Simulation summary

DFT (PBE) predicts that Sr2HfSnO6 (C2/m) has an effective mass of electrons of 0.40 m_0.

DFT (PBEsol) predicts that lead tin titanium oxide (Pb2SnTiO6) (Pmm2, #25) has an effective mass of electrons of 0.62 m_0.

PBE+D3(BJ) gives silver copper bromide (Ag2CuBr3) (P-3m1, #164) an effective mass of electrons of 0.19 m_0.

TPSS predicts that brownmillerite Sr2In2O5 (Ima2) (-0.8% uniaxial strain along [100]) has an effective mass of electrons of 0.30 m_0.

DFT-LDA gives GaAl3N2P2 (Pm) an effective mass of electrons of 0.23 m_0.

PBE+D3(BJ)-ATM gives indium gallium aluminum nitride (InGaAl2N4) (P-6m2, #187) (at 2 gigapascals) an effective mass of electrons of 0.18 m_0.

SCAN predicts that SnGaAlCd3O8 (Cm, #8) (+1% biaxial strain parallel to (010)) has an effective mass of electrons of 0.20 m_0.

DFT (PBE) gives anti-Ruddlesden–Popper Ba4As2O an effective mass of electrons of 0.19 m_0.